Simulation summary

At the LDA level, Ca2Pd3Zn [#166] shows a DOS within ~0.4 eV of EF of 0.336 states/eV per atom.